| compound | symmetry | system | method | remark | result |
|---|---|---|---|---|---|
| chromium gallium carbide | #160 | - | OFR2 | - | N(E) within ~0.2 eV of EF 0.679 states/eV per atom; average electron speed at the Fermi level 2.902 10⁵ m/s |
| Sc3PdAl3Si2(10-10) | #189 | 22.8 Å thick | MS0 | - | N(E) within ~0.2 eV of EF 0.333 states/eV per atom |
| SrRuRhP2 | I-4m2 | (100) surface, 5.9 Å film | LDA | - | N(E) within ~0.2 eV of EF 0.707 states/eV per atom |
| Ni2Ga2Al | P-3m1 | (11-20) surface, 8.0 Å film | HISS+SOC | - | N(E) within ~0.2 eV of EF 0.312 states/eV per atom |
| Y5Cu4Al(1 1 0) | #123 | 7.3 Å thick | PBEsol | - | N(E) within ~0.2 eV of EF 0.860 states/eV per atom |
| V9Ir(0 1 0) | #12 | 8.4 Å thick | r2SCAN | - | N(E) within ~0.2 eV of EF 1.160 states/eV per atom |
| InSn3Bi | P21/m | - | HISS+SOC | - | N(E) within ~0.2 eV of EF 0.443 states/eV per atom |
| Hf3Cu4Si2(10-10) | #189 | 5.4 Å thick | r2SCAN | - | N(E) within ~0.2 eV of EF 0.722 states/eV per atom |
| MnRh2Ga | Fm-3m | (110) surface, 10.6 Å film | r2SCAN | - | N(E) within ~0.2 eV of EF 0.564 states/eV per atom; spin polarization near the Fermi level 43.46 %; largest single-site spin moment (m_max) 4.203 μ_B |
| YPdGa2(0 1 0) | #63 | 15.0 Å thick | r2SCAN | - | N(E) within ~0.2 eV of EF 0.444 states/eV per atom |
| Fe2Ga2S5 | #194 | 2D form, 1L nanosheet | r²SCAN+SOC | not the ground state; doubtful: the cells may differ in a second way, such as a distortion that only some of them made, so their differences needn't come from the stated change | N(E) within ~0.2 eV of EF 0.510 states/eV per atom |
| Ni3Ti-type ZrPt3(0001) | - | 20.8 Å thick | LDA | - | N(E) within ~0.2 eV of EF 0.278 states/eV per atom |
| gallium nitride | - | (110) slab, roughly 8 Å in thickness, outermost Ga sites occupied by In | PBEsol | - | N(E) within ~0.2 eV of EF 0.146 states/eV per atom |
| Sr2TcO4 | #139 | - | HLE17 | - | N(E) within ~0.2 eV of EF 0.368 states/eV per atom |
| Ti5Si | Cmmm | - | PBEsol | doubtful: it relaxed to a cell whose proportions differ from the given one's by over 8% | N(E) within ~0.2 eV of EF 1.348 states/eV per atom |
| WRh2Co | - | (100) slab, ~8 Å slab cut parallel to {0001} of the hexagonal parent structure, with Ir occupying the outermost Co sites | PBEsol | - | N(E) within ~0.2 eV of EF 0.884 states/eV per atom; spin polarization near the Fermi level 1.23 %; largest single-site spin moment (m_max) 0.917 μ_B |
| ScSnO2 | R-3m | (11-20) surface, 9.6 Å film | HSE06 | - | N(E) within ~0.2 eV of EF 0.083 states/eV per atom |
| VIrCoAl(1 1 0) | #216 | 4.2 Å thick | HSE06 | - | N(E) within ~0.2 eV of EF 0.302 states/eV per atom; spin polarization near the Fermi level 14.88 %; largest single-site spin moment (m_max) 1.738 μ_B |
| Nb5Co | #65 | - | r2SCAN | - | N(E) within ~0.2 eV of EF 0.868 states/eV per atom |
| TaFeRhZn(1 1 0) | #216 | 6.4 Å thick | PBEsol | doubtful | N(E) within ~0.2 eV of EF 0.886 states/eV per atom; spin polarization near the Fermi level -17.63 %; largest single-site spin moment (m_max) 1.765 μ_B |
| CrCuAl | P4/nmm | (001) surface, 8.4 Å film | HSE06 | - | N(E) within ~0.2 eV of EF 0.343 states/eV per atom |
| ScSbTe(0 1 0) | #62 | 8.1 Å thick | optB88-vdW | - | N(E) within ~0.2 eV of EF 0.238 states/eV per atom |
| CaPdBi | - | (100) film, about 11 Å thick (on the ordered crystal's own axes), with In for the outermost Bi | PBEsol | - | N(E) within ~0.2 eV of EF 0.464 states/eV per atom |
| Zr2Zn3 | Cmcm | (001) surface, 8.4 Å film | PBEsol | - | N(E) within ~0.2 eV of EF 1.137 states/eV per atom |